Calculated properties

Crystal & Space group & Case & expt. & Functional & Remark & Result \\
\hline
Ru2CuAl6 & C2/m & +2.4% uniaxial strain along [100], other dimensions held & - & vdW-DF-cx & - & density of states within about 0.2 eV of the Fermi energy 0.223 states/eV per atom; E$_{strain}$ 6.763 meV per atom; axial stress under uniaxial loading (tensile positive) 6.232 GPa \\
NiCu$_{6}$Ge & P$\bar{6}$m2, No. 187 & cell parameters taken from PdCu$_{6}$Ge & - & DFT (PBEsol) & - & density of states within about 0.2 eV of the Fermi energy 0.366 states/eV per atom \\
HfRh$_{5}$ & Cmmm, No. 65 & - & - & r2SCAN meta-GGA & - & mass per unit volume 13.10 g cm⁻³; avg. NN distance r$_{NN}$ 2.706 angstrom; a-axis length 3.866 angstrom; cell length b 11.74 angstrom; cell length c 3.870 angstrom; average Hf-site bond length (12 nearest neighbors) 2.761 angstrom \\
MnAl & P4/mmm & -2.25% uniaxial strain along [001] & - & DFT-LDA & - & mean atomic volume 12.2 Å^3/atom \\
Na$_{2}$SnBr$_{4}$ & Cmmm, No. 65 & - & - & DFT (PBEsol) & doubtful & hole effective mass (harmonic mean over directions) 1.321 m₀ \\
HfZrVS$_{6}$ & R3, No. 146 & cell parameters taken from HfZrVSe$_{6}$ & - & HSE06+D3(BJ) & - & largest on-site spin moment 1.543 Bohr magnetons \\
Rb2SnPo2 & Ibam & - & - & r2SCAN meta-GGA & - & effective mass of electrons 0.82 m₀ \\
Ag$_2$MnO$_6$W & R3 & - & - & SevenNet-0+D3(BJ) (machine-learned potential) & - & second-order elastic constant C$_{44}$ 4.37 GPa; ν$_{H}$ 0.427 \\
HgZn$_{3}$S$_{4}$ & P3m1, No. 156 & biaxially strained by -2% in the (0001) plane & - & TASK & - & effective mass of electrons 0.25 m₀ \\
CuAl$_{2}$PTe$_{2}$ & I$\bar{4}$m2, No. 119 & - & - & DFT-LDA & - & mean atomic volume 24.1 Å^3/atom \\
SrMoCO$_{2}$ & P4/mmm, No. 123 & - & - & DFT (PBEsol) & - & formation energy from the elements -1.35 eV atom⁻¹ \\
CClN & Pmmn, No. 59 & cell parameters taken from CBrN & - & HSE06+D3 & doubtful & hole effective mass (harmonic mean over directions) 4.604 m₀ \\
BiSbSeTe$_{2}$ & - & 2D sheet & - & r2SCAN meta-GGA & - & average in-plane Young's modulus Y$_{2D}$ 60.57 N/m \\
Co$_{6}$BSnPb & F$\bar{4}$3m, No. 216 & - & - & DFT (PBEsol) & - & a-axis length 7.521 angstrom; mass per unit volume 10.78 g cm⁻³; avg. NN distance r$_{NN}$ 2.111 angstrom \\
V$_{10}$Si$_{6}$C & P$\bar{3}$1m, No. 162 & cell parameters taken from Mo$_{10}$Si$_{6}$C & - & DFT (PBEsol) & - & theoretical band gap 0.00 eV \\
Sr$_{2}$LiO$_{2}$I & R$\bar{3}$m, No. 166 & - & - & SevenNet-l3i5 (machine-learned potential) & - & softest optical mode frequency at q = 0 (negative if unstable) 48.28 cm^-1 \\
ZrSe3 & P21/m & +2% biaxial strain in the (001) plane & unstrained ZrSe3 (ZrSe3 type, P21/m): optical gap = 1.25 eV & HSE06+D3(BJ) & - & theoretical band gap 1.26 eV \\
CoGaAl & P4$_{2}$/mmc, No. 131 & uniaxial [001] strain of +3%, laterally clamped & - & DFT (PBEsol) & - & density of states within about 0.2 eV of the Fermi energy 0.537 states/eV per atom; E$_{strain}$ 12.18 meV per atom; axial stress under uniaxial loading (tensile positive) 8.688 GPa \\
B2 TiRu & Pm-3m & +1.5% uniaxial strain along [111], other dimensions held & unstrained TiRu (B2, Pm-3m): band gap = 0 eV (a metal, no gap) & v2-sregTM & - & theoretical band gap 0.00 eV \\
Sn$_{3}$GaN & Cmcm, No. 63 & - & - & HSE12s & - & density of states within about 0.2 eV of the Fermi energy 0.349 states/eV per atom \\
IrPtAg2Al4 & P4mm & +3% uniaxial strain along [100] & - & r2SCAN+SOC & - & density of states within about 0.2 eV of the Fermi energy 0.293 states/eV per atom; E$_{strain}$ 4.183 meV per atom; axial stress under uniaxial loading (tensile positive) 1.904 GPa \\
GaNi6Si & P4/mmm & - & - & vdW-DF-cx & - & density of states within about 0.2 eV of the Fermi energy 1.018 states/eV per atom; near-E$_{F}$ spin polarization -12.66 %; largest on-site spin moment 0.083 Bohr magnetons \\
Sc2PSbO8 & Cmmm & - & - & DFT (PBEsol) & without LO-TO splitting & top zone-centre optical mode 807 cm^-1 \\
AuZn$_{5}$ & Amm2, No. 38 & - & - & r2SCAN meta-GGA & - & mean atomic volume 14.7 Å^3/atom \\
CaYSe$_{2}$ & P6$_{3}$/mmc, No. 194 & - & - & MS0 & - & formation energy from the elements -1.94 eV atom⁻¹ \\
Pd$_{10}$CdGaAs$_{2}$ & Pmmm, No. 47 & biaxially strained by +1% in the (100) plane & - & r2SCAN meta-GGA & - & density of states within about 0.4 eV of the Fermi energy 0.294 states/eV per atom; E$_{strain}$ 1.777 meV per atom; average in-plane stress (tensile positive) 1.757 GPa \\
CaFe$_{2}$Si$_{2}$ & I4/mmm, No. 139 & uniaxial [001] strain of -3%, laterally clamped & - & PBEsol+DMFT & - & maximum PM-phase persistent d-shell moment 0.462 Bohr magnetons; largest instantaneous d-electron local moment 1.725 Bohr magnetons; quasiparticle mass enhancement factor m*/m$_{b}$ 1.558 \\
MoSn$_{2}$S$_{3}$Se$_{3}$ & R3, No. 146 & - & - & PBEsol+DMFT & - & theoretical band gap 0.00 eV \\
C2I4O2Pt2 & C2/c & -0.8% biaxial strain in the (010) plane & - & HSE06+D3(BJ) & - & theoretical band gap 2.57 eV \\
Sr$_{4}$CoAg$_{3}$ & R$\bar{3}$m, No. 166 & - & - & DFT (PBEsol) & not the ground state & theoretical band gap 0.00 eV \\
CsCrS$_{2}$O$_{8}$ & P$\bar{3}$, No. 147 & - & - & MACE-MPA-0 (machine-learned potential) & - & softest optical mode frequency at q = 0 (negative if unstable) 65.04 cm^-1 \\
SrNiBr$_{6}$ & R$\bar{3}$, No. 148 & - & - & r2SCAN meta-GGA & - & Voigt–Reuss–Hill shear modulus 7.26 GPa; modulus of elasticity (Hill average) 19.98 GPa; second-order elastic constant C$_{11}$ 38.74 GPa; second-order elastic constant C$_{12}$ 19.10 GPa; second-order elastic constant C$_{13}$ 20.79 GPa \\